DFT results

With HSE06@PBE, we obtain for ordered RbCl0.5Br0.5 in #123 (+3% (001) biaxial strain) a calculated smallest direct gap of 5.180 eV. Calculations on GaTaO4 in #13 (cell parameters taken from InTaO4) with PBEsol yield a calculated smallest direct gap of 3.070 eV. With HSE06@PBE, we obtain for BaZrP2O8 in #164 a calculated smallest direct gap of 6.144 eV. With HSE06@PBE, we obtain for Y3Si6N11 in #100 (+1.5% (001) biaxial strain) a calculated smallest direct gap of 4.506 eV.